C18H16BNO4 [Cc]
functional: r2SCAN+rVV10
DOS effective mass md* of the conduction band: 18 m₀
effective DOS Nc (T = 300 K): 1.9e+21 cm⁻³
energy separation to the next conduction band: 0.00 eV
mh* (DOS): 19 m₀
hole effective density of states (Nv) at 300 K: 2.1e+21 cm⁻³
energy spacing of the two uppermost valence bands: 0.00 eV

Br6CoCsY [C2]
functional: r2SCAN+U+rVV10
DOS effective mass md* of the conduction band: 9.2 m₀
effective DOS Nc (T = 300 K): 7e+20 cm⁻³
ΔE to next CB (same spin): 0.44 eV
spin splitting between the conduction band edges: 1.35 eV
mh: 5.1 m₀
mh* (DOS): 4.5 m₀

AgCrRb2S4 [Fddd]
functional: r2SCAN+rVV10
DOS effective mass md* of the conduction band: 7.3 m₀
effective DOS Nc (T = 300 K): 4.9e+20 cm⁻³
ΔE to next CB (same spin): 0.00 eV
mh: 3.0 m₀
mh* (DOS): 6.5 m₀
hole effective density of states (Nv) at 300 K: 4.2e+20 cm⁻³

Li4SnIrO6 [C2]
functional: r²SCAN
DOS effective mass md* of the conduction band: 15 m₀
effective DOS Nc (T = 300 K): 1.5e+21 cm⁻³
ΔE to next CB (same spin): 2.66 eV
mh: 3.7 m₀
mh* (DOS): 3.9 m₀
hole effective density of states (Nv) at 300 K: 1.9e+20 cm⁻³

Ca2PbSe3 [Immm]
functional: r2SCAN+rVV10
DOS effective mass md* of the conduction band: 0.80 m₀
effective DOS Nc (T = 300 K): 1.8e+19 cm⁻³
energy separation to the next conduction band: 0.47 eV
mh: 0.40 m₀
mh* (DOS): 1.6 m₀
hole effective density of states (Nv) at 300 K: 5.1e+19 cm⁻³

CdCl6InTm [P-31c]
functional: r2SCAN+rVV10
DOS effective mass md* of the conduction band: 0.70 m₀
effective DOS Nc (T = 300 K): 1.5e+19 cm⁻³
energy separation to the next conduction band: 0.16 eV
mh: 1.3 m₀
mh* (DOS): 1.9 m₀
hole effective density of states (Nv) at 300 K: 6.6e+19 cm⁻³

RbNaZnTe2 [C2/c]
functional: r2SCAN+rVV10
DOS effective mass md* of the conduction band: 0.22 m₀
effective DOS Nc (T = 300 K): 2.5e+18 cm⁻³
energy separation to the next conduction band: 0.43 eV
mh: 1.4 m₀
mh* (DOS): 1.9 m₀
hole effective density of states (Nv) at 300 K: 6.7e+19 cm⁻³

half-Heusler CdLiSb
functional: r2SCAN+rVV10
DOS effective mass md* of the conduction band: 0.069 m₀
effective DOS Nc (T = 300 K): 4.6e+17 cm⁻³
energy separation to the next conduction band: 1.91 eV
mh: 0.28 m₀
mh* (DOS): 1.0 m₀
hole effective density of states (Nv) at 300 K: 2.6e+19 cm⁻³

α-As2BaZn2
functional: r²SCAN
DOS effective mass md* of the conduction band: 0.48 m₀
effective DOS Nc (T = 300 K): 8.3e+18 cm⁻³
energy separation to the next conduction band: 0.38 eV
mh: 0.45 m₀
mh* (DOS): 0.57 m₀
hole effective density of states (Nv) at 300 K: 1.1e+19 cm⁻³

BiSbSr2Zn [Cmc2_1]
functional: r2SCAN+rVV10
DOS effective mass md* of the conduction band: 0.28 m₀
effective DOS Nc (T = 300 K): 3.8e+18 cm⁻³
energy separation to the next conduction band: 0.54 eV
mh: 0.33 m₀
mh* (DOS): 0.42 m₀
hole effective density of states (Nv) at 300 K: 6.8e+18 cm⁻³

BiO8Se2Tl [R-3]
functional: r²SCAN
DOS effective mass md* of the conduction band: 1.1 m₀
effective DOS Nc (T = 300 K): 2.8e+19 cm⁻³
energy separation to the next conduction band: 1.02 eV
mh: 1.5 m₀
mh* (DOS): 1.7 m₀
hole effective density of states (Nv) at 300 K: 5.4e+19 cm⁻³

RbAs2Cl8 [C2/m]
functional: r2SCAN+rVV10
DOS effective mass md* of the conduction band: 8.8 m₀
effective DOS Nc (T = 300 K): 6.5e+20 cm⁻³
ΔE to next CB (same spin): 2.58 eV
mh: 19 m₀
mh* (DOS): 11 m₀
hole effective density of states (Nv) at 300 K: 9.5e+20 cm⁻³

NiMn5O4(BO3)2 [Pmc21]
functional: r2SCAN+U
DOS effective mass md* of the conduction band: 5.3 m₀
effective DOS Nc (T = 300 K): 3.1e+20 cm⁻³
ΔE to next CB (same spin): 0.08 eV
mh: 5.1 m₀
mh* (DOS): 4.9 m₀
hole effective density of states (Nv) at 300 K: 2.8e+20 cm⁻³

Ag2AlF7Ni weberite
functional: r2SCAN+U
DOS effective mass md* of the conduction band: 0.56 m₀
effective DOS Nc (T = 300 K): 1.1e+19 cm⁻³
ΔE to next CB (same spin): 1.91 eV
mh: 21 m₀
mh* (DOS): 16 m₀
hole effective density of states (Nv) at 300 K: 1.6e+21 cm⁻³

Ba2ZrTiO6 [Fm-3m]
functional: r²SCAN
DOS effective mass md* of the conduction band: 2.7 m₀
effective DOS Nc (T = 300 K): 1.1e+20 cm⁻³
energy separation to the next conduction band: 0.00 eV
mh: 2.0 m₀
mh* (DOS): 6.8 m₀
hole effective density of states (Nv) at 300 K: 4.4e+20 cm⁻³

NiCoF4 [Cmmm]
functional: r2SCAN+U
DOS effective mass md* of the conduction band: 15 m₀
effective DOS Nc (T = 300 K): 1.4e+21 cm⁻³
ΔE to next CB (same spin): 0.39 eV
spin splitting between the conduction band edges: 0.02 eV
mh: 14 m₀
mh* (DOS): 18 m₀

Br8H2KU [P-1]
functional: r2SCAN+rVV10
DOS effective mass md* of the conduction band: 21 m₀
effective DOS Nc (T = 300 K): 2.4e+21 cm⁻³
ΔE to next CB (same spin): 0.00 eV
mh* (DOS): 22 m₀
hole effective density of states (Nv) at 300 K: 2.5e+21 cm⁻³
energy separation to the next valence band of the same spin: 0.40 eV

Mg2STe [I-42d]
functional: r2SCAN+rVV10
DOS effective mass md* of the conduction band: 0.27 m₀
effective DOS Nc (T = 300 K): 3.5e+18 cm⁻³
energy separation to the next conduction band: 0.00 eV
mh: 3.2 m₀
mh* (DOS): 4.8 m₀
hole effective density of states (Nv) at 300 K: 2.7e+20 cm⁻³

Cs4TiS4 [P42/nmc]
functional: r2SCAN+rVV10
DOS effective mass md* of the conduction band: 13 m₀
effective DOS Nc (T = 300 K): 1.2e+21 cm⁻³
energy separation to the next conduction band: 0.00 eV
mh: 2.2 m₀
mh* (DOS): 6.7 m₀
hole effective density of states (Nv) at 300 K: 4.4e+20 cm⁻³

beta-C2CuRb
functional: r²SCAN
DOS effective mass md* of the conduction band: 1.5 m₀
effective DOS Nc (T = 300 K): 4.4e+19 cm⁻³
energy separation to the next conduction band: 0.00 eV
mh: 1.1 m₀
mh* (DOS): 3.6 m₀
hole effective density of states (Nv) at 300 K: 1.7e+20 cm⁻³

CdCu2Se2SiTe2 [Fmm2]
functional: r2SCAN+rVV10
DOS effective mass md* of the conduction band: 0.15 m₀
effective DOS Nc (T = 300 K): 1.5e+18 cm⁻³
energy separation to the next conduction band: 1.09 eV
mh: 0.55 m₀
mh* (DOS): 0.93 m₀
hole effective density of states (Nv) at 300 K: 2.3e+19 cm⁻³

InLaTe2 [R-3m]
functional: r2SCAN+rVV10
DOS effective mass md* of the conduction band: 1.9 m₀
effective DOS Nc (T = 300 K): 6.4e+19 cm⁻³
energy separation to the next conduction band: 0.61 eV
mh: 0.23 m₀
mh* (DOS): 0.22 m₀
hole effective density of states (Nv) at 300 K: 2.6e+18 cm⁻³

Br9K2Nb3 [C2/m]
functional: r2SCAN+rVV10
DOS effective mass md* of the conduction band: 5.0 m₀
effective DOS Nc (T = 300 K): 2.8e+20 cm⁻³
energy separation to the next conduction band: 0.00 eV
mh: 5.6 m₀
mh* (DOS): 5.3 m₀
hole effective density of states (Nv) at 300 K: 3.1e+20 cm⁻³

Al2Cl8CuK [R-3]
functional: r2SCAN+rVV10
DOS effective mass md* of the conduction band: 0.44 m₀
effective DOS Nc (T = 300 K): 7.4e+18 cm⁻³
energy separation to the next conduction band: 1.48 eV
mh: 44 m₀
mh* (DOS): 28 m₀
hole effective density of states (Nv) at 300 K: 3.8e+21 cm⁻³